PBE predicts that the (0001) surface of ordered Zr₀.₂₅Ti₀.₇₅ (P6₃/mmc, No. 194) (d_slab = 4.7 Å) has a density of states within about 0.2 eV of the Fermi energy of 1.611 states/eV per atom.
r2SCAN+SOC gives a (100) film of Ge₂Si₂TaW (film thickness ~8 Å, plane indexed on the ordered lattice, Pt replacing the outermost Ge atoms) a density of states within about 0.2 eV of the Fermi energy of 0.612 states/eV per atom.
PBEsol gives the (112̄0) surface of scandium tantalum carbide (ScTaC₂) (R3̄m, No. 166) (d_slab = 6.3 Å) a density of states within about 0.2 eV of the Fermi energy of 0.203 states/eV per atom.
PBE gives the (112̄0) surface of CCrMoN (P3m1, No. 156) (d_slab = 8.4 Å) (remark: doubtful) a density of states within about 0.2 eV of the Fermi energy of 0.535 states/eV per atom.
revPBE gives the (112̄0) surface of ordered TaAs₀.₅P₀.₅ (P6̄m2, No. 187) (d_slab = 8.3 Å) a density of states within about 0.2 eV of the Fermi energy of 0.440 states/eV per atom.
PBE gives NiCuAl₂ intermetallic (P4/mmm, No. 123) a density of states within about 0.2 eV of the Fermi energy of 0.228 states/eV per atom and an avg. Fermi velocity vF of 9.206 10⁵ m/s.
LDA gives the (101̄0) surface of hcp titanium (d_slab = 15.1 Å) a density of states within about 0.2 eV of the Fermi energy of 1.435 states/eV per atom.
PBEsol predicts that ordered Ta₀.₇₅Nb₀.₂₅ (Cmmm, No. 65) has a density of states within about 0.2 eV of the Fermi energy of 1.439 states/eV per atom and an avg. Fermi velocity vF of 4.479 10⁵ m/s.
PBEsol predicts that the (112̄0) surface of CoPd intermetallic (P6̄m2, No. 187) (d_slab = 6.6 Å) has a density of states within about 0.2 eV of the Fermi energy of 1.323 states/eV per atom, a spin polarization P close to the Fermi level of -73.17 % and a largest local spin magnetic moment μ_spin of 1.989 μ_B.
vdW-DF2 predicts that the (112̄0) surface of hafnium tantalum nitride (HfTaN₂) (P6̄m2, No. 187) (d_slab = 4.6 Å) has a density of states within about 0.2 eV of the Fermi energy of 0.735 states/eV per atom.
PBE gives the (0 1 0) surface of TaAl intermetallic (Cmmm, No. 65) (d_slab = 6.3 Å) a density of states within about 0.2 eV of the Fermi energy of 0.632 states/eV per atom.
PBEsol gives the (1 0 0) surface of ordered Hf₀.₅Ti₀.₅Si (Pmn2₁, No. 31) (d_slab = 7.4 Å) a density of states within about 0.2 eV of the Fermi energy of 0.621 states/eV per atom.
AM05 gives epsilon-tantalum nitride (P6̄2m, No. 189) a density of states within about 0.2 eV of the Fermi energy of 0.100 states/eV per atom.
PBEsol gives FeCoNi intermetallic (Imm2, No. 44) a density of states within about 0.2 eV of the Fermi energy of 1.087 states/eV per atom, an avg. Fermi velocity vF of 2.559 10⁵ m/s, a spin polarization P close to the Fermi level of -71.05 % and a largest local spin magnetic moment μ_spin of 2.551 μ_B.
r2SCAN gives the (112̄0) surface of ordered Zr₀.₅Ti₀.₅N (R3̄m, No. 166) (d_slab = 7.8 Å) a density of states within about 0.2 eV of the Fermi energy of 0.469 states/eV per atom.
PBEsol gives the (110) surface of B2 ScAl (Pm-3m) (21.3 Å film) a density of states within about 0.2 eV of the Fermi energy of 0.514 states/eV per atom.